Calculations on Ru-for-Al substitution at the coincidence-site-lattice interface of θ-CuAl2(001) (Al-terminated) and α-quartz SiO2(0001) (O-terminated) (Al-site substitutional solute 1.8 Å off the interface plane, 1 solute per 1.08 nm², 3:5 surface-cell ratio, 15° in-plane rotation, SiO2 under 3.5% and -0.4% strain) with r2SCAN (remark: not checked against measurements; an idealized interface, with no sites tried inside the SiO2; the partner has distorted; a lower, rearranged form isn't counted; may depend strongly on the coverage; the solute relaxes over 1 Å off that site) yield a solute binding energy relative to a substitutional site in bulk CuAl2, negative if bound of -0.47 eV. With r2SCAN, we obtain for Ta substituting for Al at the (112)[1-10] symmetric tilt grain boundary in θ-CuAl2 (substituting on the most open Al site, one solute atom per 0.83 nm²) (remark: not checked against measurements) a solute binding energy relative to a substitutional site in bulk CuAl2, negative if bound of -0.02 eV.